Calculated properties

Formula; Space group; System; Theory; Remark; Result
otherwise clean InN(10-10) surface; -; reaction CH3* + H* → CH4(g) (recombinative desorption) at two bonded surface atoms (In-CH3 and N-H), 1.61 nm² simulation cell; transition-state theory on rev-vdW-DF2//r2SCAN+rVV10; r2SCAN+rVV10 missed its lab check on barriers; "lg(k/s⁻¹) at 400 °C -3.3; lg(k/s⁻¹) at 550 °C -0.3; lg(k/s⁻¹) at 700 °C 1.8"
GaN (10-10) slab with every top Ga bonded to one NH2 and every top N to one H, plus 6.1 adsorbed HCl per nm²; -; in-plane supercell area: 0.99 nm2; r2SCAN+rVV10; -; number of severed backbonds in the slab cell 0
aqueous oxidation of the Si-C bond in Si(OH)2F-CH2SiH3, a cluster model of SiC or SiCO, by peracetic acid; -; 3 more waters included explicitly, 1 mol dm⁻³ etchant, oxidation proceeds stepwise; ωB97M-V/SMD//B3LYP-D4; this method missed its lab check; "ΔG(separated reactants → reactant complex) at 25 °C 16.4 kJ mol⁻¹; ΔG(INT) vs. separated reactants (adduct, 25 °C) 63.2 kJ mol⁻¹; Gibbs energy ΔG of the post-reactive complex relative to the reactants at infinite separation (25 °C) -296.6 kJ mol⁻¹"
methylated silica glass (SiCOH) with equal numbers of methyl groups and Si atoms (simulation cell Si22C22O33H66); -; one NO molecule, at one supercell's bottleneck, with a closest O–H contact of 2.47 Å and its centre 1.61 Å from the nearest atom of the empty host; r2SCAN on r2SCAN+rVV10 geometries; "not checked against measurements; the glass is a bond-switching model; the search can miss sites where the gas takes an electron or reacts; what the saddle joins is unconfirmed; a lower path may be missing; the top is approximate, as no saddle converged"; "overall permeation barrier along the optimal minimum-energy path (MEP) through the glass, referenced to the isolated gas species 0.31 eV; bottleneck energy of the easiest diffusion path through the glass, relative to the most stable site 0.39 eV"
H-covered Ge(111) with one adatom bound to each topmost Ge; -; etch step (*Ge)GeH2(OH) + HF(g) + H2O(g) → *GeH + GeH2F(OH)(g) + H2O(g) (HF breaking the last Ge-Ge back bond, with H2O as the proton's relay), lateral cell size: 1.25 nm²; RPBE//r2SCAN+rVV10; r2SCAN+rVV10 missed its lab check on barriers; "energy barrier from the adsorbed reactants to the transition state 1.56 eV; barrier height relative to the separated reactants 1.07 eV; reverse activation barrier with respect to the adsorbed final state 1.23 eV; maximum energy increase from any state to any later state along the reaction path, counting desorption 1.56 eV"
c-diindium trioxide; -; complex of an aluminum dopant on an indium site and a nitrogen dopant on an oxygen site (Al_In–N_O), charge +2, spin 1/2, on the In site with 6 O at a mean 2.19 Å, about C1 symmetry, nucleus: In with 6 O at 2.13 to 2.36 Å, 3.34 Å from the atom with the most spin; HSE06 hybrid DFT; the isotropic part lacks core polarization; "indium-115 isotropic HFC constant 79.2 MHz; axial hyperfine parameter b for indium-115 (with A∥ = a + 2b) 7.38 MHz"
single Al adatom at an A step (with a square microfacet) of Zn(0001); -; -; transition-state theory on PBEsol with r2SCAN+rVV10's prefactor; "the same calculation in r2SCAN+rVV10 missed its lab check on barriers; the adatom is metastable, as it's lower once it enters or rearranges the surface"; "k_hop,down per path (T = 25 °C) 1.4e+10 s⁻¹; k_hop,down per path (T = 100 °C) 3.8e+10 s⁻¹"
Si (elemental silicon); -; complex of a substitutional carbon dopant and an interstitial cobalt atom (C_Si–Co_i), most stable configuration of each charge state; DD-r2SCAN; the pair may not be bound; "relaxation volume (charge state +1, electron reservoir at the VBM) -19.8 Å^3; defect relaxation volume in charge state +1 at EF = E_CBM -22.5 Å^3; lowest (most negative or least positive) strain derivative of the formation energy among defect orientations, (001) biaxial tension, charge state +1, Fermi level at the valence band maximum 149 meV/%; maximum dE_f/dε over defect orientations for biaxial tensile strain in the (001) plane, q = +1, EF at the VBM 166 meV/%; dE_f/dε for uniaxial stress ∥ [110] (ε > 0 in tension, q = +1, EF = E_VBM, min. over orientations) 70 meV/%; strain coefficient of the formation energy (tension positive) for uniaxial loading along [110] with free lateral relaxation, most positive over orientations, charge +1, Fermi level at EV 78 meV/%"
corundum (aluminum(III) oxide); -; nitrogen dopant on an oxygen site (N_O), N↑ − N↓ equivalent to 1 μB at q = +4 and 0 μB at q = +3; HSE06 hybrid DFT; "it has rearranged away from the named sites; the same atoms are lower as another defect; an unsure charge correction; such barriers missed their lab check, and real ones can be far lower"; classical activation energy for hole capture at charge +3, from the CC diagram 0.35 eV
gas-phase reaction GeH3(OSiMe3) → GeH2 + SiMe3(OH); -; -; PBE0-D3(BJ); not checked against measurements; entropy of activation at 298 K and 1 bar (one step) -1 J/(mol K)
interstitial H near the β-Ga2O3(010)/a-SiO2 interface; -; d = 3.4 Å from interface 1 into a-SiO2, bonding: 1 O (q = +1), 1 Si (q = -1); HSE06 hybrid DFT; "one site in one model; one charge is only metastable; its depth differs with its charge; this method missed its lab check; includes rebonding"; mass-weighted distortion ΔQ (+1/0) 4.4 amu^½ Å
monoclinic hafnium(IV) oxide; P21/c, no. 14; complex of a sulfur dopant on an oxygen site and a titanium dopant on a hafnium site (S_O–Ti_Hf), charge -2, spin 1, on the O site with 3 Hf at a mean 2.08 Å, about C1 symmetry, nucleus: O with 3 Hf at 2.10 to 2.19 Å and 1 Ti at 2.28 Å, 2.28 Å from the atom with the most spin; HSE06 hybrid DFT; -; "¹⁷O A-tensor eigenvalue of smallest magnitude 0.72 MHz; principal component of A(¹⁷O) with the second-largest magnitude 1.90 MHz; ¹⁷O A-tensor eigenvalue of largest magnitude 3.00 MHz; core contribution to the ¹⁷O Fermi contact term 0.02 MHz"
amorphous In-Ga-Zn-O (In:Ga:Zn = 2:3:1); -; "O atom (bonded to 2 In and 2 Ga; 2.73 Å from the defect) at interstitial H (charge -1; as H on metal; nearest metals Ga at 1.5 Å, Ga at 2.4 Å, Ga at 2.8 Å, Ga at 3.1 Å and Ga at 3.3 Å)"; LAK on r2SCAN geometries; "such values missed their lab check; a learned potential made the glass; usually not the lowest form at this charge; includes a lasting rearrangement of the glass"; ¹⁷O C_Q 1.57 MHz
zinc-blende GaAs; F-43m; interstitial W, charge +3, spin 3/2, about Td symmetry, nucleus: As with 4 Ga at 2.51 to 2.53 Å and 1 W at 2.81 Å, 2.81 Å from the atom with the most spin, mean of 6 alike; HSE06 hybrid DFT; -; "⁷⁵As NQCC -49.0 MHz; EFG asymmetry (Vxx − Vyy)/Vzz 0.84; Voronoi atomic spin population ρ 0.077 electrons; s contribution to the site's PAW-sphere spin magnetisation 0.001 electrons; p-orbital spin population in the atom's PAW sphere 0.027 electrons; d-orbital spin population in the atom's PAW sphere 0.002 electrons"
amorphous GaZnO_x (Ga/Zn = 1/5); -; "Zn atom (with a share of the trapped electrons; neighbours O at 1.97, 1.98 and 2.16 Å; nearest metal Zn at 2.48 Å; 1.66 Å from the defect) at an O vacancy holding one H (charge -1; as H on metal; the missing O was bonded to 4 Zn; nearest metals Zn at 1.6 Å, Zn at 1.7 Å, Zn at 1.7 Å, Zn at 2.2 Å and Zn at 3.5 Å)"; HSE06 on r2SCAN geometries; "such values missed their lab check; a learned potential made the glass; metals trap two of the electrons, and in HSE06 such forms are almost never as stable as charge +1"; "⁶⁷Zn C_Q 21.0 MHz; electric-field-gradient (EFG) asymmetry η 0.84"
β-gallium sesquioxide; C2/m, no. 12; beryllium dopant on a gallium site (Be_Ga), Ga site with 4 O ligands, mean bond length 1.84 Å, net spin moment 1 μB when the charge is 0 and 0 μB when it is -1; HSE06 hybrid DFT; such values missed their lab check; photoluminescence linewidth at 0 K for recombination of a conduction-band electron with the defect in charge state 0 0.62 eV